Computed values

Compound & Symmetry & Case & Theory & Vacuum work function [eV] \\
\hline
orthorhombic CsBa$_{2}$PtAu$_{2}$ & #63 & (010) surface & GGA-PBE & 1.25 \\
monoclinic PrFeSi$_{2}$ & #11 & (010) surface & r²SCAN & 3.67 \\
B2 LaTl & - & (210) surface & GGA-PBE & 3.09 \\
RbLi3Pt6 & P-62m & (0001) surface & GGA-PBE & 1.38 \\
cubic Th$_{3}$Pa & #221 & (111) surface & GGA-PBE & 3.39 \\
hexagonal BaAu$_{2}$ & #191 & (20$\bar{2}$1) surface & GGA-PBE & 3.34 \\
tetragonal CaCuAs & #129 & (001) surface & r²SCAN & 1.81 \\
tetragonal YAsSe & #129 & (001) surface & r2SCAN+rVV10 & 5.86 \\
tetragonal TbBe$_{2}$Si$_{2}$ & #139 & (112) surface & r²SCAN & 4.13 \\
orthorhombic Rh$_{3}$In$_{5}$Sn$_{2}$ & #69 & (010) surface & r²SCAN & 4.08 \\
tetragonal SrNiSi$_{3}$ & #107 & (100) surface, non-spin-polarized & r²SCAN & 3.68 \\
cubic CaRhSi & #198 & (110) surface & r²SCAN & 2.41 \\
tetragonal CsCu$_{2}$Se$_{2}$ & #139 & (101) surface & GGA-PBE & 4.47 \\
beta-CoGa & - & (221) surface & r²SCAN & 4.60 \\
tetragonal ZrHg & #123 & (101) surface & GGA-PBE & 4.19 \\
cubic Sc$_{2}$OsIr & #225 & (110) surface & r²SCAN & 4.21 \\
Mg2Au & Pnma & (100) surface & r²SCAN & 3.47 \\
hexagonal Au$_{5}$Ga & #193 & (11$\bar{2}$0) surface & r²SCAN & 5.07 \\
Mo2N3 & C2/m & (100) surface & r²SCAN & 4.40 \\
cubic LaNi$_{4}$In & #216 & (100) surface, non-spin-polarized & r²SCAN & 2.89 \\
tetragonal Y$_{2}$Fe & #140 & (100) surface & GGA-PBE & 2.55 \\
tetragonal CsAu$_{2}$Ge$_{2}$ & #139 & (103) surface & GGA-PBE & 2.95 \\
BaNiS2 & P4/nmm & (112) surface, no spin & GGA-PBE & 4.12 \\
AgTi2TaS6 & R-3 & (11-20) surface & r2SCAN+rVV10 & 5.35 \\
B27 YCu & - & (101) surface & r²SCAN & 2.72 \\
tetragonal La$_{2}$Pt$_{2}$Cd & #127 & (100) surface & GGA-PBE & 3.43 \\
trigonal Pd$_{3}$Pb$_{4}$ & #164 & (0001) surface & r2SCAN+rVV10 & 4.14 \\
NdAg2Si2 & I4/mmm & (112) facet & r²SCAN & 4.22 \\
tetragonal La$_{2}$Si & #140 & (211) surface & GGA-PBE & 3.10 \\
orthorhombic RaNiPdSi$_{2}$ & #57 & (001) surface, non-spin-polarized & r2SCAN+rVV10 & 1.67 \\
cubic Hf$_{2}$TcPd & #225 & (111) surface & r2SCAN+rVV10 & 3.80 \\
monoclinic Ba$_{2}$CuNiN$_{2}$ & #14 & (001) surface & r²SCAN & 1.62 \\